Computed values

optB88-vdW on rev-vdW-DF2 geometries run on clean rutile TiO₂ (110) surface, ordered monolayer of the carboxylic acid C13H10O2 (R-COOH → RCOO* + H*, R = biphenyl-4-yl, H* on a surface anion) (remark: not checked against measurements; sensitive to the slab's thickness; a small difference, which magnifies errors) finished: grafting energy per additional molecule between grafting densities of 2.61 and 3.49 nm⁻² (negative = favourable) = -2.3 eV
optB88-vdW on rev-vdW-DF2 geometries run on clean rutile GeO₂ (110) surface, ordered monolayer of the amine C8H19N (R-NH2 → RNH2*, R = octyl) (remark: not checked against measurements; sensitive to the slab's thickness; a small difference, which magnifies errors) finished: grafting energy per additional molecule between grafting densities of 2.80 and 3.74 nm⁻² (negative = favourable) = -1.6 eV
BEEF-vdW on rev-vdW-DF2 geometries run on unmodified AlN (10-10) surface, ordered monolayer of the phosphonic acid C11H26NO3P (R-PO(OH)2 → RPO3H* + H*, R = 11-aminoundecyl, H* on a surface anion) (remark: not checked against measurements; a small difference, which magnifies errors; at one density or more, protons moved, so the layer isn't quite the equation's product) finished: grafting energy per additional molecule between grafting densities of 2.59 and 3.24 nm⁻² (negative = favourable) = -7.1 eV
BEEF-vdW on rev-vdW-DF2 geometries run on pristine (010) surface of β-Ga₂O₃, ordered monolayer of the alcohol C10H5F17O (R-OH → RO* + H*, R = 1H,1H,2H,2H-perfluorodecyl, H* on a surface anion) (remark: not checked against measurements; the uncoated surface has a lower, rebuilt form; a small difference, which magnifies errors; at one density or more, includes a rearrangement of the surface) finished: grafting energy per additional molecule between grafting densities of 1.46 and 2.91 nm⁻² (negative = favourable) = -2.0 eV
rev-vdW-DF2 run on unmodified RuO₂ (110) surface, ordered monolayer of the thiol C8H18S (R-SH → RS* + H*, R = octyl, H* on a surface anion) (remark: not checked against measurements; r2SCAN+rVV10's magnetism here may be an artefact; a small difference, which magnifies errors; at one density or more, a packing that reacted further is lower, so the layer may not last; at one density or more, without spin, though the layer may be magnetic) finished: grafting energy per additional molecule between grafting densities of 3.40 and 5.10 nm⁻² (negative = favourable) = -1.9 eV
optB88-vdW on rev-vdW-DF2 geometries run on unmodified GaN (10-10) surface, ordered monolayer of the carboxylic acid C8H8O2 (R-COOH → RCOO* + H*, R = benzyl, H* on a surface anion) (remark: not checked against measurements; a small difference, which magnifies errors) finished: grafting energy per additional molecule between grafting densities of 2.43 and 3.04 nm⁻² (negative = favourable) = -4.0 eV, grafting energy per additional molecule between grafting densities of 3.04 and 4.06 nm⁻² (negative = favourable) = -2.7 eV
r2SCAN+rVV10 on rev-vdW-DF2 geometries run on clean Ag(111) single-crystal surface, ordered monolayer of the phosphonic acid C18H39O3P (R-PO(OH)2 → RPO3* + H2, R = octadecyl) (remark: not checked against measurements; a small difference, which magnifies errors) finished: grafting energy per additional molecule between grafting densities of 3.47 and 3.97 nm⁻² (negative = favourable) = -0.4 eV, grafting energy per additional molecule between grafting densities of 3.97 and 4.63 nm⁻² (negative = favourable) = -1.3 eV
rev-vdW-DF2 run on bare Rh(111), ordered monolayer of the alcohol C12H26O (R-OH → RO* + ½ H2, R = dodecyl) (remark: not checked against measurements; a small difference, which magnifies errors) finished: grafting energy per additional molecule between grafting densities of 4.02 and 4.60 nm⁻² (negative = favourable) = -1.0 eV, grafting energy per additional molecule between grafting densities of 4.60 and 5.36 nm⁻² (negative = favourable) = -0.4 eV
rev-vdW-DF2 run on bare rutile SnO2(110), ordered monolayer of the phosphonic acid C2H7O3P (R-PO(OH)2 → RPO3H* + H*, R = ethyl, H* on a surface anion) (remark: not checked against measurements; sensitive to the slab's thickness; a small difference, which magnifies errors; at one density or more, not every molecule is bonded to the surface; at one density or more, a proton has passed between the heads, so the equation gives their average form) finished: grafting energy per additional molecule between grafting densities of 3.11 and 4.66 nm⁻² (negative = favourable) = -1.3 eV
BEEF-vdW on rev-vdW-DF2 geometries run on clean Ru(10-10) single-crystal surface, ordered monolayer of the phosphonic acid C12H27O3P (R-PO(OH)2 → RPO3H* + ½ H2, R = dodecyl) (remark: not checked against measurements; a small difference, which magnifies errors) finished: grafting energy per additional molecule between grafting densities of 3.49 and 4.36 nm⁻² (negative = favourable) = -3.3 eV
optB88-vdW on rev-vdW-DF2 geometries run on bare hexagonal La₂O₃(0001), ordered monolayer of the alcohol C8H18O (R-OH → RO* + H*, R = octyl, H* on a surface anion) (remark: not checked against measurements; a small difference, which magnifies errors; at one density or more, includes a rearrangement of the surface) finished: grafting energy per additional molecule between grafting densities of 2.99 and 3.74 nm⁻² (negative = favourable) = -2.5 eV, grafting energy per additional molecule between grafting densities of 3.74 and 4.99 nm⁻² (negative = favourable) = -1.7 eV
rev-vdW-DF2 run on bare tetragonal SrTiO3(001), SrO-ended, ordered monolayer of the amine C18H39N (R-NH2 → RNH2*, R = octadecyl) (remark: not checked against measurements; a small difference, which magnifies errors) finished: grafting energy per additional molecule between grafting densities of 3.30 and 4.95 nm⁻² (negative = favourable) = -2.2 eV
r2SCAN+rVV10 on rev-vdW-DF2 geometries run on unmodified TiN (100) surface, ordered monolayer of the phosphonic acid C6H6F9O3P (R-PO(OH)2 → RPO3H* + ½ H2, R = 1H,1H,2H,2H-perfluorohexyl) (remark: not checked against measurements; a small difference, which magnifies errors) finished: grafting energy per additional molecule between grafting densities of 2.80 and 3.20 nm⁻² (negative = favourable) = -5.7 eV, grafting energy per additional molecule between grafting densities of 3.20 and 3.74 nm⁻² (negative = favourable) = -4.6 eV
BEEF-vdW on rev-vdW-DF2 geometries run on clean Pt(111) single-crystal surface, ordered monolayer of the phosphonic acid C12H27O3P (R-PO(OH)2 → RPO3H* + ½ H2, R = dodecyl) (remark: not checked against measurements; a small difference, which magnifies errors) finished: grafting energy per additional molecule between grafting densities of 3.75 and 4.28 nm⁻² (negative = favourable) = -0.1 eV
BEEF-vdW on rev-vdW-DF2 geometries run on clean Ta(110) single-crystal surface, ordered monolayer of the phosphonic acid C18H39O3P (R-PO(OH)2 → RPO3* + H2, R = octadecyl) (remark: not checked against measurements; a small difference, which magnifies errors) finished: grafting energy per additional molecule between grafting densities of 3.72 and 4.35 nm⁻² (negative = favourable) = -4.8 eV, grafting energy per additional molecule between grafting densities of 4.35 and 5.21 nm⁻² (negative = favourable) = -1.0 eV
rev-vdW-DF2 run on clean Nb(110) single-crystal surface, ordered monolayer of the amine C12H27N (R-NH2 → RNH2*, R = dodecyl) (remark: not checked against measurements; a small difference, which magnifies errors) finished: grafting energy per additional molecule between grafting densities of 3.72 and 4.34 nm⁻² (negative = favourable) = -1.5 eV, grafting energy per additional molecule between grafting densities of 4.34 and 5.21 nm⁻² (negative = favourable) = -1.6 eV
rev-vdW-DF2 run on clean Ni(111) single-crystal surface, ordered monolayer of the thiol C8H18S (R-SH → RS* + ½ H2, R = octyl) (remark: not checked against measurements; a small difference, which magnifies errors) finished: grafting energy per additional molecule between grafting densities of 3.85 and 4.81 nm⁻² (negative = favourable) = -2.1 eV, grafting energy per additional molecule between grafting densities of 4.81 and 5.50 nm⁻² (negative = favourable) = -2.5 eV
rev-vdW-DF2 run on bare Ti(0001), ordered monolayer of the amine C12H27N (R-NH2 → RNH2*, R = dodecyl) (remark: not checked against measurements; r2SCAN+rVV10's magnetism here may be an artefact; a small difference, which magnifies errors; at one density or more, without spin, though the layer may be magnetic) finished: grafting energy per additional molecule between grafting densities of 3.85 and 4.49 nm⁻² (negative = favourable) = -1.8 eV, grafting energy per additional molecule between grafting densities of 4.49 and 5.39 nm⁻² (negative = favourable) = -1.1 eV
r2SCAN+rVV10 on rev-vdW-DF2 geometries run on unmodified NiAl (110) surface, ordered monolayer of the thiol C8H18S (R-SH → RS* + ½ H2, R = octyl) (remark: not checked against measurements; a small difference, which magnifies errors) finished: grafting energy per additional molecule between grafting densities of 3.46 and 4.33 nm⁻² (negative = favourable) = -1.7 eV
rev-vdW-DF2 run on bare wurtzite ZnO(10-10), ordered monolayer of the phosphonic acid C11H23O3P (R-PO(OH)2 → RPO3H* + H*, R = undec-10-enyl, H* on a surface anion) (remark: not checked against measurements; a small difference, which magnifies errors; at one density or more, protons moved, so the layer isn't quite the equation's product) finished: grafting energy per additional molecule between grafting densities of 2.39 and 2.98 nm⁻² (negative = favourable) = -4.1 eV
rev-vdW-DF2 run on pristine m-ZrO₂(001), ordered monolayer of the thiol C18H38S (R-SH → RS* + H*, R = octadecyl, H* on a surface anion) (remark: not checked against measurements; the surface may rebuild to a lower form; a small difference, which magnifies errors; at one density or more, includes a rearrangement of the surface) finished: grafting energy per additional molecule between grafting densities of 2.48 and 3.73 nm⁻² (negative = favourable) = -3.0 eV
optB88-vdW on rev-vdW-DF2 geometries run on unmodified RuAl (110) surface, ordered monolayer of the alkyne C6H10 (R-C≡CH → RCC* + ½ H2, R = butyl) (remark: not checked against measurements; r2SCAN+rVV10's magnetism here may be an artefact; a small difference, which magnifies errors) finished: grafting energy per additional molecule between grafting densities of 3.19 and 3.99 nm⁻² (negative = favourable) = -3.0 eV, grafting energy per additional molecule between grafting densities of 3.99 and 5.32 nm⁻² (negative = favourable) = -1.8 eV
BEEF-vdW on rev-vdW-DF2 geometries run on clean Au(111) single-crystal surface, ordered monolayer of the amine C10H6F17N (R-NH2 → RNH2*, R = 1H,1H,2H,2H-perfluorodecyl) (remark: not checked against measurements; without the herringbone reconstruction; a small difference, which magnifies errors) finished: grafting energy per additional molecule between grafting densities of 2.29 and 2.75 nm⁻² (negative = favourable) = -0.7 eV, grafting energy per additional molecule between grafting densities of 2.75 and 3.43 nm⁻² (negative = favourable) = -1.1 eV
rev-vdW-DF2 run on unmodified MgO (100) surface, ordered monolayer of the sulfonic acid C4H10O3S (R-SO3H → RSO3* + H*, R = butyl, H* on a surface anion) (remark: not checked against measurements; a small difference, which magnifies errors) finished: grafting energy per additional molecule between grafting densities of 3.25 and 3.79 nm⁻² (negative = favourable) = 0.1 eV, grafting energy per additional molecule between grafting densities of 3.79 and 4.55 nm⁻² (negative = favourable) = -3.3 eV
BEEF-vdW on rev-vdW-DF2 geometries run on bare θ-TaN(0001), ending in Ta, ordered monolayer of the phosphonic acid C18H39O3P (R-PO(OH)2 → RPO3H* + ½ H2, R = octadecyl) (remark: not checked against measurements; the uncoated surface has a lower, rebuilt form; a small difference, which magnifies errors; at one density or more, a head's P has sunk onto the metal, so it's no plain phosphonate; at one density or more, a packing that reacted further is lower, so the layer may not last; at one density or more, a proton has passed between the heads, so the equation gives their average form) finished: grafting energy per additional molecule between grafting densities of 3.36 and 3.84 nm⁻² (negative = favourable) = -5.4 eV, grafting energy per additional molecule between grafting densities of 3.84 and 4.48 nm⁻² (negative = favourable) = -2.1 eV
BEEF-vdW on rev-vdW-DF2 geometries run on hexagonal 4H-SiC(0001) with one OH per top-layer Si, ordered monolayer of the aminosilane C15H35NOSi (O-H* + R-SiMe2(NMe2) → O-SiMe2R* + HNMe2, R = 11-hydroxyundecyl) (remark: not checked against measurements; on the hexagonally stacked one of this polytype's two terraces; a small difference, which magnifies errors) finished: grafting energy per additional molecule between grafting densities of 2.44 and 3.05 nm⁻² (negative = favourable) = -1.1 eV
BEEF-vdW on rev-vdW-DF2 geometries run on bare Ir(111), ordered monolayer of the alcohol C10H5F17O (R-OH → RO* + ½ H2, R = 1H,1H,2H,2H-perfluorodecyl) (remark: not checked against measurements; a thicker slab probably binds a little more strongly; a small difference, which magnifies errors) finished: grafting energy per additional molecule between grafting densities of 2.24 and 2.62 nm⁻² (negative = favourable) = -0.1 eV, grafting energy per additional molecule between grafting densities of 2.62 and 3.14 nm⁻² (negative = favourable) = -1.5 eV
r2SCAN+rVV10 on rev-vdW-DF2 geometries run on bare WC(0001), ending in W, ordered monolayer of the carboxylic acid C13H26O2 (R-COOH → RCOO* + ½ H2, R = dodecyl) (remark: not checked against measurements; a small difference, which magnifies errors; at one density or more, a carboxylate has bent over, and binds through its carbon too) finished: grafting energy per additional molecule between grafting densities of 3.90 and 4.55 nm⁻² (negative = favourable) = -3.7 eV, grafting energy per additional molecule between grafting densities of 4.55 and 5.47 nm⁻² (negative = favourable) = -3.8 eV
optB88-vdW on rev-vdW-DF2 geometries run on clean Cu(100) single-crystal surface, ordered monolayer of the alcohol C12H26O (R-OH → RO* + ½ H2, R = dodecyl) (remark: not checked against measurements; a small difference, which magnifies errors) finished: grafting energy per additional molecule between grafting densities of 3.94 and 4.51 nm⁻² (negative = favourable) = -2.2 eV, grafting energy per additional molecule between grafting densities of 4.51 and 5.26 nm⁻² (negative = favourable) = -1.9 eV
BEEF-vdW on rev-vdW-DF2 geometries run on Si(111), with one OH on each top Si atom, ordered monolayer of the aminosilane C10H17NSi (O-H* + R-SiMe2(NMe2) → O-SiMe2R* + HNMe2, R = phenyl) (remark: not checked against measurements; a small difference, which magnifies errors) finished: grafting energy per additional molecule between grafting densities of 2.23 and 2.61 nm⁻² (negative = favourable) = 0.4 eV
BEEF-vdW on rev-vdW-DF2 geometries run on pristine (001) surface of β-Mo₂N, ordered monolayer of the thiol C18H38S (R-SH → RS* + ½ H2, R = octadecyl) (remark: not checked against measurements; r2SCAN+rVV10's magnetism here may be an artefact; the uncoated surface has a lower, rebuilt form; a small difference, which magnifies errors) finished: grafting energy per additional molecule between grafting densities of 3.69 and 5.54 nm⁻² (negative = favourable) = -2.0 eV
BEEF-vdW on rev-vdW-DF2 geometries run on bare monoclinic HfO2(001), ordered monolayer of the phosphonic acid C7H9O3P (R-PO(OH)2 → RPO3H* + H*, R = benzyl, H* on a surface anion) (remark: not checked against measurements; the surface may rebuild to a lower form; a small difference, which magnifies errors; at one density or more, includes a rearrangement of the surface; at one density or more, protons moved, so the layer isn't quite the equation's product) finished: grafting energy per additional molecule between grafting densities of 2.53 and 3.79 nm⁻² (negative = favourable) = -2.0 eV